{"formula": "cubic perovskite PbSnO3", "sg": "Pm-3m", "case": "started as Pmmm", "xc": "PBEsol", "energy relative to the Pm-3m structure [meV/atom]": -0.01}
{"formula": "Sc4O3Se3", "sg": "P2/m, #10", "xc": "PBE", "density [g/cm³]": 4.010, "mean distance to the nearest neighbour [Å]": 2.271, "lattice constant a [Å]": 7.122, "lattice constant b [Å]": 3.390, "lattice constant c [Å]": 8.327, "β of the conventional cell [°]": 106.8}
{"formula": "Y3GeF5", "sg": "P-62m", "xc": "PBEsol", "density [g/cm³]": 4.651, "mean distance to the nearest neighbour [Å]": 2.289, "lattice constant a [Å]": 6.853, "lattice constant c [Å]": 3.812, "mean distance from the Ge site to its 6 nearest neighbours [Å]": 2.941}
{"formula": "CdTiN2", "sg": "R-3m", "xc": "RPBE", "electron effective mass [m_e]": 1.08}